[r2SCAN+U] PrNiO3 (Pnma): interband ε2 (0.5 eV) = 4.2, interband ε2 (0.75 eV) = 5.0, interband ε2 (1 eV) = 7.4, interband ε2 (1.25 eV) = 8.0, interband ε2 (1.5 eV) = 5.6, interband ε2 (2 eV) = 3.3
[r2SCAN] BaZnIn2Sn (I4mm, No. 107): interband ε2 (3 eV) = 15, interband ε2 (5 eV) = 4.4
[r2SCAN] Ta3Cr8Al (P3m1, No. 156): interband ε2 (0.5 eV) = 72, interband ε2 (0.75 eV) = 56, interband ε2 (1 eV) = 54, interband ε2 (1.25 eV) = 43, interband ε2 (1.5 eV) = 37, interband ε2 (2 eV) = 35
[r2SCAN] Mg6Pd2Sn (Immm, No. 71): interband ε2 (0.5 eV) = 115, interband ε2 (0.75 eV) = 72, interband ε2 (1 eV) = 51, interband ε2 (1.25 eV) = 39, interband ε2 (1.5 eV) = 29, interband ε2 (2 eV) = 17
[r2SCAN] LaMgN3 (P-1, No. 2): interband ε2 (0.5 eV) = 23, interband ε2 (0.75 eV) = 16, interband ε2 (1 eV) = 9.2, interband ε2 (1.25 eV) = 4.1, interband ε2 (1.5 eV) = 2.7, interband ε2 (2 eV) = 1.4
[r2SCAN] PdAgAu6 (P4/mmm, No. 123): interband ε2 (3 eV) = 7.8, interband ε2 (5 eV) = 4.9
[r2SCAN] RhCu5Au2 (I4/mmm): interband ε2 (3 eV) = 9.7, interband ε2 (5 eV) = 6.3
[r2SCAN] MgRhAl11 (C2/m, No. 12): interband ε2 (0.5 eV) = 204, interband ε2 (0.75 eV) = 122, interband ε2 (1 eV) = 84, interband ε2 (1.25 eV) = 57, interband ε2 (1.5 eV) = 43, interband ε2 (2 eV) = 31
[r2SCAN] CuAl (C2/m, No. 12): interband ε2 (3 eV) = 17, interband ε2 (5 eV) = 6.4
[r2SCAN] ScPdAl2 (Cmcm, No. 63): interband ε2 (3 eV) = 11, interband ε2 (5 eV) = 11
[r2SCAN] La4Rh2Ag5 (P2/m): interband ε2 (0.5 eV) = 79, interband ε2 (0.75 eV) = 48, interband ε2 (1 eV) = 39, interband ε2 (1.25 eV) = 27, interband ε2 (1.5 eV) = 21, interband ε2 (2 eV) = 15
[r2SCAN+rVV10] BaAg2Bi2 (P4/nmm, No. 129): interband ε2 (0.5 eV) = 25, interband ε2 (0.75 eV) = 22, interband ε2 (1 eV) = 14, interband ε2 (1.25 eV) = 7.5, interband ε2 (1.5 eV) = 6.0, interband ε2 (2 eV) = 15
[r2SCAN] ScZrN2 (P4/mmm, No. 123): interband ε2 (3 eV) = 1.9, interband ε2 (5 eV) = 6.1
[r2SCAN] SrMgPdGa (R3m, No. 160): interband ε2 (3 eV) = 4.8, interband ε2 (5 eV) = 4.7
[r2SCAN] Sr2Ag3GaSn4 (P-4m2, No. 115): interband ε2 (3 eV) = 15, interband ε2 (5 eV) = 4.7
[r2SCAN] Y4CNS2 (P2/m, No. 10): interband ε2 (0.5 eV) = 1.2, interband ε2 (0.75 eV) = 0.32, interband ε2 (1 eV) = 0.15, interband ε2 (1.25 eV) = 0.14, interband ε2 (1.5 eV) = 0.35, interband ε2 (2 eV) = 2.7